Simulation summary

[DFT (PBEsol)] α-cristobalite SiO2(101) with a single-silanol density of 4.9 nm⁻², band of the bend of SiH bonded to two N and O (the higher in wavenumber of 2 such; one mode per cell) at the reacting site after the step O-SiMe3* + SiH(NMe2)3 → O-SiH(NMe2)2* + SiMe3(NMe2) (earlier: SiMe3(NMe2) binds at O-H and loses NMe2 as HNMe2), computational cell 1.6 nm² in area (remark: such values missed their lab check in r2SCAN+rVV10; the product may have lower forms): harmonic frequency ω = 837 1/cm